Calculated properties

The band of the Si-H stretch of SiH2 bonded to I and O (2 modes per cell) at the reacting site after the step O-H* + SiH2I2 → O-SiH2I* + HI on amorphous SiO2 with 4.1 OH per nm² (1.5 nm² cell) was studied in r2SCAN+rVV10 (remark: such values missed their lab check in r2SCAN+rVV10; one small patch, and a learned potential made the glass; the product may have lower forms), where its ν̃_harm of the band's lowest-wavenumber component equals 2249 1/cm, its highest harmonic normal-mode frequency within the band equals 2284 1/cm, its band position in the harmonic approximation with the electric vector perpendicular to the surface equals 2284 1/cm and its harmonic frequency ω as probed by a surface-parallel IR field equals 2252 1/cm. The band of the rock of CH3 bonded to Si (mixed with the antisymmetric Si-C stretch of CH3 bonded to Si; the 3rd highest in wavenumber of 3 such; 3 modes per cell) at the reacting site after the step Si-H* + SiMe3(NMe2) → Si-SiMe3* + HNMe2 on H/Si(111) at 1 ML coverage (one H atop each surface Si) (1.2 nm² surface cell) was studied in r2SCAN+rVV10 (remark: the product may have lower forms), where its ν̃_harm of the band's lowest-wavenumber component equals 677 1/cm and its highest harmonic normal-mode frequency within the band equals 690 1/cm.